First-principles data

When CaTaO2 (C2/m) is calculated with r²SCAN+rVV10, the near-Fermi-level density of states (DOS, window half-width ≈ 0.2 eV) is 0.234 states/eV per atom and the avg. Fermi velocity v$_{F}$ is 6.691 10⁵ m/s.
When the Sc-Pd-Au-Ga compound Sc$_{2}$PdAuGa$_{4}$ (No. 38) is calculated with r2SCAN meta-GGA, the near-Fermi-level density of states (DOS, window half-width ≈ 0.2 eV) is 0.246 states/eV per atom.